a shorted capacitor of tetragonal (P4mm) PbZr0.5Ti0.5O3 (001) between Rh(001) electrodes, 17 cation planes thick, ending in (Zr,Ti)O2, ordered alloy, fcc Rh strained to fit the film, abrupt single-domain model, planes counted from the interface that the polarization points away from by r2SCAN+rVV10 (remark: not checked against measurements; the electrode is strained by up to 6.0%) -> N(EF) in cation plane 13 0.00016 per eV per cation, N(EF) in cation plane 14 0.00053 per eV per cation, N(EF) in cation plane 15 0.0047 per eV per cation, N(EF) in cation plane 16 0.016 per eV per cation, N(EF) in cation plane 17 0.13 per eV per cation
tetragonal P4mm PbZr0.5Ti0.5O3(001) slab between two Ir-terminated IrAl(001) contacts held at the same potential, 17 cation planes thick, ending in (Zr,Ti)O2, ordered alloy, CsCl-type IrAl strained to fit the film, abrupt single-domain model, planes counted from the interface that the polarization points away from by r2SCAN+rVV10 (remark: not checked against measurements; the electrode is strained by up to 5.7%) -> N(EF) in cation plane 13 0.0038 per eV per cation, N(EF) in cation plane 14 0.0064 per eV per cation, N(EF) in cation plane 15 0.17 per eV per cation, N(EF) in cation plane 16 0.015 per eV per cation, N(EF) in cation plane 17 0.23 per eV per cation